Calculated properties

compound & case & method & remark & transition level above valence band of amorphous In3GaZn2O8 (+1/0) [eV] \\
\hline
Ga replacing Hf near the interface of an amorphous HfO$_2$ layer on amorphous In$_3$GaZn$_2$O$_8$ & a-HfO$_2$ side, 2.0 Å from interface 2, site with 7 O nearest neighbors & TASK & one site in one model; a metastable level in HSE06; involves a charge at which the stack's own anions bond to each other; the same calculation in HSE06 missed its lab check & 0.60 \\